First-principles data

formula	space group	case	functional	result	measured
TaZrTe$_{2}$S$_{2}$	P2/m	-	vdW-DF-cx	cell volume per atom 24 Å^3/atom	-
orthorhombic tridymite (SiO2)	C2221	(110) surface, 13.1 Å film	DFT-PBEsol	electron affinity 4.8 eV	SiO2 (phase not stated): electron affinity = 0.9 eV